crystal; space group; system; experiment; functional; remark; result
ordered Sn0.5Si0.5O2; P1, No. 1; -; -; DFT-PBEsol; -; formation energy -2.07 eV per atom
Mg2ZnSSe2; Imm2, No. 44; -; -; DFT-PBEsol; -; average volume per atom 23.6 Å³/atom
Ba2Sc2O5; P4/mmm, No. 123; -; -; hybrid DFT (HSE06); -; calculated Eg^dir 2.980 eV
stannite Cu2CdSnS4; I-42m; -; band gap 1.24 eV (stannite, 300 K, direct, average or recommended value); MS-PBEl; doubtful: the gap is so narrow that the bands may be crossed or inverted; calculated electronic band gap 0.12 eV
In2Ga3P4Sb; R3m, No. 160; (0001) biaxial strain, ε = +0.8%; -; SOGGA; -; "strain energy 1.270 meV per atom; mean in-plane stress σ∥ (positive = tensile) 1.155 GPa"
CsSr2O6I; R-3; -; -; r²SCAN+D4; -; average volume per atom 17.7 Å³/atom
MgY2HfO6; R-3, No. 148; -; -; WC; -; electron effective mass 0.61 mₑ
SrLaPSe; R3m, No. 160; -; -; hybrid DFT (HSE06); -; calculated Eg^dir 1.894 eV
SrLi6F8; R-3, No. 148; -; -; DFT-PBEsol; -; "C33 85.83 GPa; C44 25.07 GPa; ν (Hill average) 0.307; longitudinal sound speed in the polycrystalline material 5.575 km/s; transverse elastic wave velocity in the polycrystal 2.945 km/s; θD from the mean sound velocity 446.9 K"
ordered Ag2Te0.75Se0.25; P1, No. 1; -; -; PET-OMAD-S+D3(BJ) (machine-learned potential); -; "arithmetic mean of the Voigt and Reuss shear moduli 10.30 GPa; VRH Young's modulus 29.24 GPa; highest Γ-point phonon frequency of the simulation cell 200.8 1/cm; mixing energy relative to Ag2Te and Ag2Se in the P212121 structure 4.463 meV per atom; ν (Hill average) 0.419; longitudinal sound speed in the polycrystalline material 2.848 km/s"
CdSnSeO6; P312; -; -; LDA+U; -; static k value 12.2
Nb2WMoC4; P3m1, No. 156; -; -; r²SCAN+SOC; -; calculated electronic band gap 0.00 eV
PdAl3; P21/m; -; -; DFT (LDA); -; average volume per atom 15.2 Å³/atom
NiWP2; P63/mmc, No. 194; -; -; DFT (r2SCAN); -; density of states N(E) averaged over approximately EF ± 0.2 eV 0.237 states/eV per atom
WPt2Cu; P4/mmm, No. 123; (100) biaxial strain, ε = +1.5%; -; DFT (r2SCAN); -; average volume per atom 14.6 Å³/atom
AgBiOSe; P4/nmm, No. 129; (110) biaxial strain, ε = -3%; -; DFT (LDA); -; average volume per atom 17.6 Å³/atom